## LaAu<sub>2</sub>Al<sub>3</sub> (#12)
DFT (r2SCAN) results
calculated E<sub>gap</sub>: 0.00 eV